Calculated properties

crystal, symmetry, system, functional, remark, result
tetragonal YZrCN, #123, -, r²SCAN, -, calculated band gap 0.0 eV
rhombohedral MgTi6Ru7(14-50) slab, #148, -, r²SCAN, -, surface formation energy 2.7 J m⁻²
triclinic K18Ni10Sn11O40, #1, neutral v_Sn, r2SCAN+U, -, net magnetic moment of the vacancy supercell relative to the pristine supercell 0.00 μB
Na4Ag4GaAl7O16, P1, Be on Al's site, "the study of a defect (r2SCAN, against HSE06's band edges, with one trapped carrier's self-interaction removed)", -, formation energy of the dopant with the Fermi level at midgap 1.48 eV
orthorhombic Zn2TiO4, #74, H_i, "derived from the study of a defect (r2SCAN, against HSE06's band edges), and from the study of self-trapping (r2SCAN, with the carrier's self-interaction removed)", -, energy change on substituting a proton for a hole -0.86 eV
tetragonal Co8Si(110) slab, #139, -, r²SCAN, -, surface formation energy 2.1 J m⁻²
orthorhombic TiAl2Si, #51, -, r²SCAN, -, atomic volume 15 Å³ per atom
FeCoP, P-62m, (20-21) surface, r²SCAN, -, surface formation energy 1.8 J m⁻²
cubic Sc3Ru2ZnN, #227, -, r²SCAN, -, modulus of rigidity 73 GPa; elastic modulus 189 GPa
tetragonal Ba4Sr2Ti2V3O16(001) slab, #139, -, r²SCAN, "on (001), with the saddle 0.84 eV below the gas", activation barrier E_a for dissociative adsorption of H2O(g) calculated with the r2SCAN functional 0.00 eV
hexagonal TaNb2Ga2C2(0001) slab, #194, -, r²SCAN, -, work function Φ 4.4 eV
tetragonal Ta2Se, #129, -, r²SCAN, -, bulk modulus K 65 GPa